GGA-PBE gives BaTiO3 (Amm2) an E$_{form}$ of -3.1 eV per atom. When BaTiO3 (α) is measured, the formation enthalpy is -1651.8 kJ/mol (298 K).
GGA-PBE predicts that L12 PdAu$_3$ (Pm-3m) has a bulk modulus B of 146 GPa.